First-principles data

non-crystalline SiO2 having 1.4 free OH groups per nm² of surface, one impact of a neutral 25 eV Xe atom, incidence ⊥ surface, O 0.34 Å off the incident axis at depth 0.6 Å, Si 1.46 Å off it at depth 1.2 Å, slab T = 0 K, depth from the top host atom (+ below, − above); r2SCAN molecular dynamics (remark: the total energy wasn't well conserved; one trajectory, not a mean; a learned potential made the glass); ΔE_pot at 1.3 fs -0.03 eV; ΔE_pot at 11.8 fs 0.08 eV; ΔE_pot at 22.3 fs 1.01 eV; ΔE_pot at 34.3 fs 4.37 eV; ΔE_pot at 37.3 fs 5.09 eV; ΔE_pot at 47.8 fs 7.62 eV
clean Si(100)-p(2×2) (buckled dimers) + 6.8 HCl/nm², recoil ejection of Si2HCl3 from the surface, COM kick to Si2HCl3 along the outward normal, E_recoil = 23.22 eV, 2 Si-Si bonds to slab, group's Si at depth 3.16 Å from topmost atom, A_cell = 1.18 nm², T = 0 K, one run; r2SCAN molecular dynamics; ΔE_pot at 9.87 fs 0.79 eV; ΔE_pot at 20.24 fs 2.19 eV; ΔE_pot at 30.69 fs 3.50 eV; ΔE_pot at 41.23 fs 4.69 eV; ΔE_pot at 51.91 fs 5.64 eV; ΔE_pot at 64.59 fs 6.39 eV